Computed values

We ran CCSD(T)//ωB97X-D3(BJ) on the gas-phase ion-pair formation e⁻ + TeH(NEtMe) → Te(NEtMe)⁺ + H⁻ + e⁻ (remark: not checked against measurements; a ground state's spin is unsure) and found that its 0 K thermochemical limit for the reaction is 9.07 eV. When the gas-phase dissociative ionization e⁻ + AsOBr3 → AsBr3 + O⁺ + 2 e⁻ is calculated with r2SCAN-D4//ωB97X-D3(BJ) (remark: not checked against measurements), the 0 K thermochemical limit for the reaction is 16.82 eV. We ran ωB97M-V//ωB97X-D3(BJ) on the reaction SeO₂Cl₂(g) + e⁻ → SeO₂Cl(g) + Cl⁻(g) (remark: not checked against measurements) and found that its 0 K thermochemical limit for the reaction is -1.59 eV. We ran PBE0-D3(BJ)//ωB97X-D3(BJ) on the gas-phase ion-pair formation e⁻ + Pd(hfac) → Pd⁺ + hfac⁻ + e⁻ (hfac: hexafluoroacetylacetonato) (remark: not checked against measurements) and found that its 0 K thermochemical limit for the reaction is 7.32 eV. We ran B2GP-PLYP-D3(BJ)//ωB97X-D3(BJ) on the gas-phase dissociative ionization e⁻ + W(NtBu)2(NMe2) → W(NtBu)(NMe2)⁺ + NtBu + 2 e⁻ (remark: not checked against measurements; a ground state's spin is unsure) and found that its 0 K thermochemical limit for the reaction is 12.05 eV. We ran ωB97M-V//ωB97X-D3(BJ) on the gas-phase ion-pair formation e⁻ + ScCl2(OMe) → ScCl2⁻ + OCH3⁺ (rearranged) + e⁻ (remark: not checked against measurements) and found that its 0 K thermochemical limit for the reaction is 10.58 eV. When the electron-induced heterolytic cleavage HNiPr₂ → (CH₃)₂CHNHC(CH₃)₂⁺ + H⁻ in the gas phase (parent molecule: diisopropylamine) is calculated with B2GP-PLYP-D3(BJ)//ωB97X-D3(BJ) (remark: not checked against measurements), the 0 K thermochemical limit for the reaction is 7.97 eV. We ran PBE0-D3(BJ)//ωB97X-D3(BJ) on the gas-phase ion-pair process e⁻ + TeCl(NH₂) → TeCl⁺ + NH₂⁻ + e⁻ (remark: not checked against measurements) and found that its 0 K thermochemical limit for the reaction is 10.62 eV. We ran r2SCAN-D4//ωB97X-D3(BJ) on the gas-phase ion-pair formation e⁻ + Ga(CH2SiMe3)Cl2 → Ga(CH2SiMe3)Cl⁺ + Cl⁻ + e⁻ (remark: not checked against measurements) and found that its 0 K thermochemical limit for the reaction is 7.41 eV. We ran r2SCAN-D4//ωB97X-D3(BJ) on the gas-phase dissociative electron attachment e⁻ + MoMe(CO)2 → Mo(CO)2⁻ + CH3 (remark: not checked against measurements) and found that its 0 K thermochemical limit for the reaction is 1.08 eV. When the gas-phase ion-pair formation e⁻ + nacnac → CH3NC(CH3)CHC(CH3)N⁺ (rearranged) + CH3⁻ + e⁻ (parent molecule: the neutral radical of the N,N'-dimethyl-2,4-pentanediiminato ligand) is calculated with B2GP-PLYP-D3(BJ)//ωB97X-D3(BJ) (remark: not checked against measurements; spin-contaminated), the 0 K thermochemical limit for the reaction is 8.35 eV. When the gas-phase dissociative electron attachment e⁻ + Ga(hfac) → Ga⁻ + hfac (hfac: hexafluoroacetylacetonato) is calculated with B2GP-PLYP-D3(BJ)//ωB97X-D3(BJ) (remark: not checked against measurements; an atom's spin-orbit lowering may be too small), the 0 K thermochemical limit for the reaction is 4.66 eV. When the gas-phase dissociative electron attachment e⁻ + ScH(NHMe)2 → Sc(NHMe)2⁻ + H is calculated with CCSD(T)//ωB97X-D3(BJ) (remark: not checked against measurements), the 0 K thermochemical limit for the reaction is 2.38 eV. When the gas-phase ion-pair formation e⁻ + RhMe3 → RhMe2⁺ + CH3⁻ + e⁻ is calculated with PBE0-D3(BJ)//ωB97X-D3(BJ) (remark: not checked against measurements; a ground state's spin is unsure), the 0 K thermochemical limit for the reaction is 10.35 eV. We ran r2SCAN-D4//ωB97X-D3(BJ) on the gas-phase dissociative ionization e⁻ + MoO2Cl(OEt) → MoO2Cl⁺ + OEt + 2 e⁻ (remark: not checked against measurements; a structure keeps a stray imaginary mode) and found that its 0 K thermochemical limit for the reaction is 13.41 eV. We ran r2SCAN-D4//ωB97X-D3(BJ) on the gas-phase dissociative ionization e⁻ + HfCp(NH2)3 → HfCp(NH2)2 + NH2⁺ + 2 e⁻ (remark: not checked against measurements) and found that its 0 K thermochemical limit for the reaction is 15.27 eV.